Calculated properties

## amorphous As26Te50Se24
r2SCAN+rVV10 results
remark: a learned potential made the glass; this method failed its lab check; its conductivities tend to be low
diffuson thermal conductivity (Allen-Feldman) at 300 K: 0.131 W/(m·K)
thermal diffusivity α at 300 K: 0.107 mm²/s

## a-Ge₂₂S₇₈ (at.%)
r2SCAN+rVV10 results
remark: a learned potential made the glass; this method failed its lab check; its conductivities tend to be low
diffuson thermal conductivity (Allen-Feldman) at 300 K: 0.167 W/(m·K)
thermal diffusivity α at 300 K: 0.131 mm²/s

## a-Si₁₀Se₉₀ (at.%)
r2SCAN+rVV10 results
remark: a learned potential made the glass; this method failed its lab check; its conductivities tend to be low
diffuson thermal conductivity (Allen-Feldman) at 300 K: 0.124 W/(m·K)
thermal diffusivity α at 300 K: 0.0994 mm²/s

## a-(HfO₂)₀.₈₅₄(MgO)₀.₁₀₄(La₂O₃)₀.₀₄₂
r2SCAN+rVV10 results
remark: a learned potential made the glass; this method failed its lab check; its conductivities tend to be low
diffuson thermal conductivity (Allen-Feldman) at 300 K: 0.845 W/(m·K)
thermal diffusivity α at 300 K: 0.329 mm²/s

## a-Ge₂₂Te₂₅Se₅₃ (at.%)
r2SCAN+rVV10 results
remark: a learned potential made the glass; this method failed its lab check; its conductivities tend to be low
diffuson thermal conductivity (Allen-Feldman) at 300 K: 0.127 W/(m·K)
thermal diffusivity α at 300 K: 0.104 mm²/s

## amorphous P12Ge11As9Se68
r2SCAN+rVV10 results
remark: a learned potential made the glass; this method failed its lab check; its conductivities tend to be low
diffuson thermal conductivity (Allen-Feldman) at 300 K: 0.147 W/(m·K)
thermal diffusivity α at 300 K: 0.112 mm²/s

## a-Ge₄₇Se₂₁S₃₂ (at.%)
r2SCAN+rVV10 results
remark: a learned potential made the glass; this method failed its lab check; its conductivities tend to be low
diffuson thermal conductivity (Allen-Feldman) at 300 K: 0.213 W/(m·K)
thermal diffusivity α at 300 K: 0.141 mm²/s

## amorphous Ge23As17Se60
r2SCAN+rVV10 results
remark: a learned potential made the glass; this method failed its lab check; its conductivities tend to be low
diffuson thermal conductivity (Allen-Feldman) at 300 K: 0.149 W/(m·K)
thermal diffusivity α at 300 K: 0.115 mm²/s

## a-(Ta₂O₅)₀.₂₆₆(TeO₂)₀.₇₃₄
r2SCAN+rVV10 results
remark: a learned potential made the glass; this method failed its lab check; its conductivities tend to be low
diffuson thermal conductivity (Allen-Feldman) at 300 K: 0.547 W/(m·K)
thermal diffusivity α at 300 K: 0.265 mm²/s

## a-(SiO₂)₀.₆₃₉(B₂O₃)₀.₂₃₁(P₂O₅)₀.₁₂₉
r2SCAN+rVV10 results
remark: a learned potential made the glass; this method failed its lab check; its conductivities tend to be low
diffuson thermal conductivity (Allen-Feldman) at 300 K: 0.732 W/(m·K)
thermal diffusivity α at 300 K: 0.441 mm²/s

## a-(SiO₂)₀.₆₂₁(Bi₂O₃)₀.₂₄₂(HfO₂)₀.₁₃₇
r2SCAN+rVV10 results
remark: a learned potential made the glass; this method failed its lab check; its conductivities tend to be low
diffuson thermal conductivity (Allen-Feldman) at 300 K: 0.511 W/(m·K)
thermal diffusivity α at 300 K: 0.258 mm²/s

## a-(Ta₂O₅)₀.₆₃₉(TiO₂)₀.₂₇₉(SiO₂)₀.₀₈₂
r2SCAN+rVV10 results
remark: a learned potential made the glass; this method failed its lab check; its conductivities tend to be low
diffuson thermal conductivity (Allen-Feldman) at 300 K: 0.698 W/(m·K)
thermal diffusivity α at 300 K: 0.316 mm²/s

## a-(ZrO₂)₀.₇₀₁(La₂O₃)₀.₂₉₉
r2SCAN+rVV10 results
remark: a learned potential made the glass; this method failed its lab check; its conductivities tend to be low
diffuson thermal conductivity (Allen-Feldman) at 300 K: 0.830 W/(m·K)
thermal diffusivity α at 300 K: 0.363 mm²/s

## a-Ge₂₈Si₁₀As₁₀Se₅₂ (at.%)
r2SCAN+rVV10 results
remark: a learned potential made the glass; this method failed its lab check; its conductivities tend to be low
diffuson thermal conductivity (Allen-Feldman) at 300 K: 0.160 W/(m·K)
thermal diffusivity α at 300 K: 0.116 mm²/s

## amorphous Si55H45 at 2.042 g/cm³
r2SCAN+rVV10 results
remark: a learned potential made the glass; this method failed its lab check; its conductivities tend to be low
diffuson thermal conductivity (Allen-Feldman) at 300 K: 0.543 W/(m·K)
thermal diffusivity α at 300 K: 0.289 mm²/s

## a-(ZnO)₀.₄₈₈(ZrO₂)₀.₃₄₉(In₂O₃)₀.₁₆₃
r2SCAN+rVV10 results
remark: a learned potential made the glass; this method failed its lab check; its conductivities tend to be low
diffuson thermal conductivity (Allen-Feldman) at 300 K: 0.861 W/(m·K)
thermal diffusivity α at 300 K: 0.334 mm²/s

## a-(SiO₂)₀.₉₅(CaO)₀.₀₅
r2SCAN+rVV10 results
remark: a learned potential made the glass; this method failed its lab check; its conductivities tend to be low
diffuson thermal conductivity (Allen-Feldman) at 300 K: 0.963 W/(m·K)
thermal diffusivity α at 300 K: 0.562 mm²/s

## a-(Ta₂O₅)₀.₄₉₁(Nb₂O₅)₀.₂₆₃(GeO₂)₀.₂₄₆
r2SCAN+rVV10 results
remark: a learned potential made the glass; this method failed its lab check; its conductivities tend to be low
diffuson thermal conductivity (Allen-Feldman) at 300 K: 0.707 W/(m·K)
thermal diffusivity α at 300 K: 0.331 mm²/s

## a-(Ga₂O₃)₀.₄₁₈(SnO₂)₀.₅₈₂
r2SCAN+rVV10 results
remark: a learned potential made the glass; this method failed its lab check; its conductivities tend to be low
diffuson thermal conductivity (Allen-Feldman) at 300 K: 0.865 W/(m·K)
thermal diffusivity α at 300 K: 0.339 mm²/s

## a-Al₀.₅Si₀.₂₄Zr₀.₁₄Hf₀.₁₂O₁.₅₂₄N₀.₁₅₁
r2SCAN+rVV10 results
remark: a learned potential made the glass; this method failed its lab check; its conductivities tend to be low
diffuson thermal conductivity (Allen-Feldman) at 300 K: 0.937 W/(m·K)
thermal diffusivity α at 300 K: 0.417 mm²/s

## amorphous Zn76Sn18Ga6 oxide
r2SCAN+rVV10 results
remark: a learned potential made the glass; this method failed its lab check; its conductivities tend to be low
diffuson thermal conductivity (Allen-Feldman) at 300 K: 0.782 W/(m·K)
thermal diffusivity α at 300 K: 0.290 mm²/s

## amorphous Zr54La27Ti19 oxide
r2SCAN+rVV10 results
remark: a learned potential made the glass; this method failed its lab check; its conductivities tend to be low
diffuson thermal conductivity (Allen-Feldman) at 300 K: 0.874 W/(m·K)
thermal diffusivity α at 300 K: 0.367 mm²/s

## a-Si₀.₈₇Mg₀.₁₃O₀.₆₀₉N₀.₈₄₁
r2SCAN+rVV10 results
remark: a learned potential made the glass; this method failed its lab check; its conductivities tend to be low
diffuson thermal conductivity (Allen-Feldman) at 300 K: 1.19 W/(m·K)
thermal diffusivity α at 300 K: 0.590 mm²/s

## a-Ge₄₄Te₃₂Se₂₄ (at.%)
r2SCAN+rVV10 results
remark: a learned potential made the glass; this method failed its lab check; its conductivities tend to be low
diffuson thermal conductivity (Allen-Feldman) at 300 K: 0.171 W/(m·K)
thermal diffusivity α at 300 K: 0.127 mm²/s

## a-Ge₃₅As₃₀S₃₅ (at.%)
r2SCAN+rVV10 results
remark: a learned potential made the glass; this method failed its lab check; its conductivities tend to be low
diffuson thermal conductivity (Allen-Feldman) at 300 K: 0.226 W/(m·K)
thermal diffusivity α at 300 K: 0.146 mm²/s

## a-Si₀.₇₃Al₀.₂₇O₀.₅₄₁N₀.₈₈₃
r2SCAN+rVV10 results
remark: a learned potential made the glass; this method failed its lab check; its conductivities tend to be low
diffuson thermal conductivity (Allen-Feldman) at 300 K: 1.26 W/(m·K)
thermal diffusivity α at 300 K: 0.610 mm²/s

## a-Ge₂₅Sb₂₅Te₅₀ (at.%)
r2SCAN+rVV10 results
remark: a learned potential made the glass; this method failed its lab check; its conductivities tend to be low
diffuson thermal conductivity (Allen-Feldman) at 300 K: 0.161 W/(m·K)
thermal diffusivity α at 300 K: 0.129 mm²/s

## a-(Ta₂O₅)₀.₄₇₁(SiO₂)₀.₄₄₁(TeO₂)₀.₀₈₈
r2SCAN+rVV10 results
remark: a learned potential made the glass; this method failed its lab check; its conductivities tend to be low
diffuson thermal conductivity (Allen-Feldman) at 300 K: 0.602 W/(m·K)
thermal diffusivity α at 300 K: 0.300 mm²/s

## a-Ge₃₁Te₆₉ (at.%)
r2SCAN+rVV10 results
remark: a learned potential made the glass; this method failed its lab check; its conductivities tend to be low
diffuson thermal conductivity (Allen-Feldman) at 300 K: 0.126 W/(m·K)
thermal diffusivity α at 300 K: 0.107 mm²/s

## a-(Nb₂O₅)₀.₀₅₈(TeO₂)₀.₉₄₂
r2SCAN+rVV10 results
remark: a learned potential made the glass; this method failed its lab check; its conductivities tend to be low
diffuson thermal conductivity (Allen-Feldman) at 300 K: 0.530 W/(m·K)
thermal diffusivity α at 300 K: 0.256 mm²/s

## a-(Ta₂O₅)₀.₆₈(Nb₂O₅)₀.₁₈(Al₂O₃)₀.₁₄
r2SCAN+rVV10 results
remark: a learned potential made the glass; this method failed its lab check; its conductivities tend to be low
diffuson thermal conductivity (Allen-Feldman) at 300 K: 0.713 W/(m·K)
thermal diffusivity α at 300 K: 0.321 mm²/s

## amorphous Sb14Sn10Te76
r2SCAN+rVV10 results
remark: a learned potential made the glass; this method failed its lab check; its conductivities tend to be low
diffuson thermal conductivity (Allen-Feldman) at 300 K: 0.159 W/(m·K)
thermal diffusivity α at 300 K: 0.138 mm²/s